Computed values

gaseous Co(MeCp)(C4H6)⁻, rearranged, anion of: (butadiene)(methylcyclopentadienyl)cobalt | ωB97M-V//ωB97X-D3(BJ) (remark: a ground state's spin is unsure) | ground-state spin multiplicity: 2
amorphous phase of In-Ga-Zn-O with 1:3:6 cation stoichiometry, O atom (neighbours Zn at 1.93 Å (which has 4 O), Zn at 2.03 Å (3 O), Zn at 2.03 Å (4 O), Zn at 2.08 Å (5 O); 3.26 Å from the defect) at an O vacancy holding one H (charge -1; as H on metal; the missing O was bonded to 1 In, 1 Ga and 2 Zn; nearest metals Zn at 1.6 Å, Zn at 1.8 Å, Ga at 2.2 Å, In at 2.3 Å and Zn at 2.6 Å) | HSE06 on r2SCAN geometries (remark: such values missed their lab check; a learned potential made the glass; it may ionize in a larger cell; metals trap two of the electrons, and in HSE06 such forms are almost never as stable as charge +1) | quadrupole coupling C_Q of ¹⁷O: 3.18 MHz | field-gradient asymmetry η: 0.57
SiO$_2$(101) (α-cristobalite, 4.9 single silanols/nm²), band of the Mo-Cl stretch of Cl bonded to Mo (mixed with the skeletal bend at Mo bonded to Cl and three O; one mode per cell) at the reacting site after the step O-SiMe3* + MoO2Cl2 → O-MoO2Cl* + SiMe3Cl (earlier: SiMe3(NMe2) binds at O-H and loses NMe2 as HNMe2), cell area 1.6 nm² | r2SCAN+rVV10 (remark: the product may have lower forms; less sure, as it couples to atoms that were held) | share of the named motion in the band: 60 %
amorphous phase of In-Ga-Zn-O with 4:2:3 cation stoichiometry, O atom (bonded to 1 In, 1 Ga and 2 Zn; 3.71 Å from the defect) at interstitial H (charge +1; as a hydroxyl; nearest metals In at 2.6 Å, In at 2.7 Å, In at 2.8 Å, In at 2.9 Å and Ga at 3.1 Å) | r2SCAN meta-GGA (remark: not checked against measurements; a learned potential made the glass; without the cell's charged background, about 0.2 eV higher per unit of positive charge; with the core hole its sign may differ) | initial-state O 1s binding-energy shift (relative to its element's mean in the defect-free film): 0.39 eV | initial-state O 1s binding-energy shift (relative to the same atom without the defect): 0.03 eV
gallium zinc oxide (amorphous, 1 Ga per 2 Zn), Ga atom (bonded to 4 O; 3.96 Å from the defect) at an O vacancy (charge 0; the missing O was bonded to 1 Ga and 2 Zn; nearest metals Ga at 1.5 Å, Zn at 1.5 Å, Zn at 2.1 Å, Ga at 3.2 Å and Zn at 3.4 Å) | r2SCAN meta-GGA (remark: such values missed their lab check; a learned potential made the glass) | quadrupole coupling C_Q of ⁷¹Ga: -11.3 MHz | field-gradient asymmetry η: 0.74
Ge(100)-(2×1) with every dimer capped by one OH and one H, the OH groups aligned on one side of the row, surface O atom (bonded to H, and to C of the adsorbate; donating an H bond to O; 0.7 Å above the adsorbate-free surface's top heavy atom) beside reacted hexafluoroacetylacetone (enol) (turned into C5H3F6O3 (with OH from the slab, on Ge)), adsorbed at an areal density of 0.78/nm² | HSE06 ΔSCF on r2SCAN+rVV10 geometries (remark: its lab check passed, but had no case like this; other products may be lower) | core-level O 1s binding energy (from the vacuum level of the adsorbate-free surface, calibrated to one measured line): 537.32 eV
bare β-Ga2O3(010), ordered monolayer of the sulfonic acid C8H18O3S (R-SO3H → RSO3* + H*, R = octyl, H* on a surface anion), 1.46 molecules per nm², 1 per cell | rev-vdW-DF2 (remark: this kind of calculation missed its lab check) | monolayer thickness (from the uncoated surface's top atom to the molecules', not counting H): 3.4 Å
Zn/W(100) (single adatom) | transition-state theory on RPBE with r2SCAN+rVV10's prefactor (remark: the same calculation in r2SCAN+rVV10 missed its lab check on barriers) | rate per path of hopping in the easiest direction (25 °C): 930 s⁻¹ | rate per path of hopping in the easiest direction (100 °C): 83000 s⁻¹ | rate per path of hopping in the easiest direction (250 °C): 1.4e+07 s⁻¹ | rate per path of hopping in the easiest direction (400 °C): 2.4e+08 s⁻¹
electron-impact ion-pair formation from gas-phase As(NCO)$_3$ yielding As(NCO)$_2$⁺ and NCO⁻ | CCSD(T)//ωB97X-D3(BJ) (remark: not checked against measurements) | thermochemical threshold energy at 0 K: 7.80 eV
tetragonal SrTiO3 [I4/mcm], Mo on Ti's site, net spin 0 μB at charge +2 and 1 μB at charge +1 | r2SCAN meta-GGA (remark: depends on the cell's size; may include a distortion of the host itself; from an extrapolated curve; such barriers missed their lab check, and real ones can be far lower) | classical capture barrier from the configuration-coordinate curves (electron capture at charge +2): 0.06 eV | Marcus capture barrier (electron capture at charge +2): 0.06 eV | Marcus capture barrier (hole capture at charge +1): 0.60 eV
diamond cubic Si [Fd-3m], Te on Si's site next to Zn on Si's site, charge +1, spin 1/2, about Cs symmetry, nucleus: Si with 1 Zn at 2.32 Å and 3 Si at 2.34 Å, 4.04 Å from the atom with the most spin | DD-PBE0 on HSE06 geometries (remark: probably depends on the cell's size) | net spin on the atom (in its Voronoi cell): 0.007 electrons
zinc-blende InP [F-43m, No. 216], nearest-neighbor Cd$_\text{In}$–Se$_\text{P}$ pair, energetically preferred configuration in each charge state | HSE06 hybrid DFT | change in formation energy at a hydrostatic volume change of -1.5% (charge 0): 44 meV | change in formation energy at a hydrostatic volume change of +1.5% (charge 0): -44 meV | change in formation energy at -2% biaxial strain in the (001) plane in the most favourable orientation (charge 0): 47 meV | change in formation energy at +2% biaxial strain in the (001) plane in the most favourable orientation (charge 0): -62 meV | change in formation energy at -1% strain under uniaxial stress along [110] in the most favourable orientation (charge 0): 11 meV | change in formation energy at +1% strain under uniaxial stress along [110] in the most favourable orientation (charge 0): -16 meV